When HgZnSeS in R3m, No. 160 (temperature: 300, mass of: Se, mass: 32.1) is calculated with Boltzmann equation in r2SCAN+rVV10, with Se's mass set to 32.1, the share of the lattice thermal conductivity that is tunnelling between modes at 300 K by the Boltzmann equation in r2SCAN, with one element's mass changed is 5.34 %, the share of the heat-carrying phonons' scattering that is by four-phonon collisions at 300 K by the Boltzmann equation in r2SCAN, with one element's mass changed is 36.0 %, the free path beyond which half of the heat is carried at 300 K by the Boltzmann equation in r2SCAN, with one element's mass changed is 9.7 nm, the lattice thermal conductivity along a at 300 K by the Boltzmann equation in r2SCAN, with one element's mass changed is 2.12 W/(m K), the lattice thermal conductivity along b at 300 K by the Boltzmann equation in r2SCAN, with one element's mass changed is 2.12 W/(m K) and the lattice thermal conductivity along c at 300 K by the Boltzmann equation in r2SCAN, with one element's mass changed is 0.99 W/(m K).

When Ca<sub>2</sub>GaSi<sub>3</sub> in Imm2, No. 44 is calculated with r2SCAN meta-GGA, the spread of the superconducting gap over the Fermi surface in r2SCAN, with any correction for spin-orbit coupling is 57 %, the London penetration depth without defects in r2SCAN, with any correction for spin-orbit coupling is 57 nm, the coherence length without defects in r2SCAN, with any correction for spin-orbit coupling is 317 nm, the product of λ and the phonons' mean square energy in r2SCAN, with any correction for spin-orbit coupling is 280 meV² and the logarithmic mean energy of the phonons that couple in r2SCAN, with any correction for spin-orbit coupling is 15.0 meV.

When Nb<sub>3</sub>C<sub>2</sub> in P-3m1, No. 164 is calculated with r2SCAN+rVV10, from the Fermi surface, the mean plasma frequency is 4.28 eV.

We ran Boltzmann equation in r2SCAN on Zn<sub>5</sub>Te<sub>4</sub>S in I-4, No. 82 (temperature: 300) and found that its mean lattice thermal conductivity at 300 K by the Boltzmann equation in r2SCAN is 9.87 W/(m K), its lattice thermal conductivity in its worst direction at 300 K by the Boltzmann equation in r2SCAN is 9.40 W/(m K), its ratio of the best direction's lattice thermal conductivity to the worst's at 300 K by the Boltzmann equation in r2SCAN is 1.08, its mean width of the phonons, as a share of their frequency, at 300 K by the Boltzmann equation in r2SCAN is 1.16 % and its share of the lattice thermal conductivity that is tunnelling between modes at 300 K by the Boltzmann equation in r2SCAN is 0.86 %.

We ran Boltzmann equation in the hybrid HSE06 on cristobalite-type boron arsenate (temperature: 300) and found that its mean lattice thermal conductivity at 300 K by the Boltzmann equation in HSE06 is 40.36 W/(m K), its lattice thermal conductivity in its worst direction at 300 K by the Boltzmann equation in HSE06 is 34.11 W/(m K), its ratio of the best direction's lattice thermal conductivity to the worst's at 300 K by the Boltzmann equation in HSE06 is 1.28, its mean width of the phonons, as a share of their frequency, at 300 K by the Boltzmann equation in HSE06 is 0.77 % and its share of the lattice thermal conductivity that is tunnelling between modes at 300 K by the Boltzmann equation in HSE06 is 0.29 %.

When CsBeF<sub>3</sub> in Pnma, No. 62 is calculated with HSE06 hybrid DFT, the calculated band gap is 9.1 eV.

We ran r2SCAN meta-GGA on SrMg<sub>3</sub>SnN<sub>4</sub>(10-1) in Cm, No. 8 and found that its surface energy is 1.2 J/m².

When the (170) surface of Hf2CuSi4 in Cmcm is calculated with r2SCAN meta-GGA, the work function is 4.4 eV.

We ran r2SCAN+rVV10 on K<sub>2</sub>Ce<sub>2</sub>Se<sub>5</sub> in Cmce, No. 64 and found that its shear modulus is 19 GPa and its Young's modulus is 49 GPa.

When yttrium oxytelluride (Y<sub>2</sub>O<sub>2</sub>Te) in I4/mmm, No. 139 is calculated with HSE06 hybrid DFT, the calculated least direct gap is 3.04 eV, the calculated band gap with spin-orbit coupling is 1.62 eV, the density is 5.87 g/cm³ and the energy above competing phases is -102 meV/atom.

When InNbS<sub>2</sub> in P-6m2, No. 187 is calculated with r2SCAN meta-GGA, the phonon-limited resistivity at 300 K along the best direction in r2SCAN, with any correction for spin-orbit coupling is 66.86 μΩ cm.

We ran r2SCAN meta-GGA on BaSrAuSi<sub>3</sub>(111) in Fmmm, No. 69 and found that its surface energy is 0.7 J/m².

When K<sub>3</sub>In<sub>4</sub>Bi<sub>4</sub> in Immm, No. 71 is calculated with r2SCAN meta-GGA, the resistivity at 300 K is 86 μΩ cm.

We ran DD-r2SCANH with spin-orbit coupling on Ag<sub>2</sub>InAlSe<sub>4</sub> in I-4, No. 82 and found that its calculated band gap is 1.8 eV.

When BaSm<sub>2</sub>O<sub>4</sub> in Pnma, No. 62 is calculated with r2SCAN meta-GGA, the density is 7.17 g/cm³ and the energy above competing phases is -27 meV/atom.

We ran r2SCAN meta-GGA on Zr6N5 in C2/m and found that its bulk modulus is 227 GPa.